## MoCo₂ [P6₃/mmc, #194]
PET-OMat-S (machine-learned potential) results
elastic stiffness coefficient c44: 97.25 GPa
ν_VRH: 0.268
longitudinal sound velocity vl (polycrystalline): 5.896 km s⁻¹
transverse acoustic velocity vT in polycrystalline form: 3.318 km s⁻¹
Debye temperature derived from elastic moduli: 480.0 K

## Cu2CdSnO4 [P-3m1]
MACE-MPA-0 (machine-learned potential) results
elastic stiffness coefficient c44: 11.66 GPa

## SrGaNO₂ [P4/mmm, #123]
PET-OMat-S (machine-learned potential) results
elastic stiffness coefficient c44: 15.39 GPa
ν_VRH: 0.356
longitudinal sound velocity vl (polycrystalline): 5.631 km s⁻¹
transverse acoustic velocity vT in polycrystalline form: 2.659 km s⁻¹
Debye temperature derived from elastic moduli: 380.0 K

## Cd5ZnS5Se [P3m1]
Stillinger-Weber (force field) results
elastic stiffness coefficient c44: 37.11 GPa
ν_VRH: 0.242
longitudinal sound velocity vl (polycrystalline): 4.883 km s⁻¹
transverse acoustic velocity vT in polycrystalline form: 2.849 km s⁻¹
Debye temperature derived from elastic moduli: 324.3 K

## Ga₄TeSeS₂ [P3m1, #156]
SevenNet-0+D3(BJ) (machine-learned potential) results
elastic stiffness coefficient c44: 6.80 GPa
ν_VRH: 0.266

## Ca₂ZrTiO₆ [P4/mmm, #123], on the lattice of Pb2ZrTiO6
MACE-MPA-0 (machine-learned potential) results
elastic stiffness coefficient c44: 65.49 GPa

## InGa₂NAs₂ [P3m1, #156]
PET-OMAD-S (machine-learned potential) results
elastic stiffness coefficient c44: 30.43 GPa
ν_VRH: 0.369
empirically estimated Vickers hardness: 3.150 GPa

## zinc-blende SiGe
optB88-vdW results
elastic stiffness coefficient c44: 68.15 GPa
ν_VRH: 0.187
empirically estimated Vickers hardness: 8.568 GPa
longitudinal sound velocity vl (polycrystalline): 6.241 km s⁻¹
transverse acoustic velocity vT in polycrystalline form: 3.874 km s⁻¹
Debye temperature derived from elastic moduli: 453.0 K

## HgZnSiSe4 [I-4]
PET-OMAD-S (machine-learned potential) results
elastic stiffness coefficient c44: 27.41 GPa

## InBNAs [R3m, #160]
PET-OMat-S (machine-learned potential) results
elastic stiffness coefficient c44: 26.61 GPa

## PbZrO₃ [P4mm, #99], on the lattice of PbTiO3
rev-vdW-DF2 results
elastic stiffness coefficient c44: 54.63 GPa
ν_VRH: 0.356
longitudinal sound velocity vl (polycrystalline): 5.838 km s⁻¹
transverse acoustic velocity vT in polycrystalline form: 2.759 km s⁻¹
Debye temperature derived from elastic moduli: 395.0 K

## ZrFeAuIn [P4mm]
PET-OMat-S (machine-learned potential) results
elastic stiffness coefficient c44: 31.31 GPa
ν_VRH: 0.349
longitudinal sound velocity vl (polycrystalline): 3.715 km s⁻¹
transverse acoustic velocity vT in polycrystalline form: 1.789 km s⁻¹
Debye temperature derived from elastic moduli: 225.8 K

## VNbC2 [P-6m2]
PET-OMat-S (machine-learned potential) results
elastic stiffness coefficient c44: 99.98 GPa
ν_VRH: 0.335
longitudinal sound velocity vl (polycrystalline): 7.872 km s⁻¹
transverse acoustic velocity vT in polycrystalline form: 3.918 km s⁻¹
Debye temperature derived from elastic moduli: 603.7 K

## MnFe₂Co₉ [P4/mmm, #123]
PET-OMat-S (machine-learned potential) results
elastic stiffness coefficient c44: 122.7 GPa

## Ga₅P₄As [I4̄, #82]
PET-OMat-S+D3(BJ) (machine-learned potential) results
elastic stiffness coefficient c44: 62.40 GPa
ν_VRH: 0.243
empirically estimated Vickers hardness: 7.306 GPa
longitudinal sound velocity vl (polycrystalline): 5.693 km s⁻¹
transverse acoustic velocity vT in polycrystalline form: 3.318 km s⁻¹
Debye temperature derived from elastic moduli: 399.2 K

## YSc₃AlN₅ [R3m, #160]
MACE-MPA-0+D3(BJ) (machine-learned potential) results
elastic stiffness coefficient c44: 145.3 GPa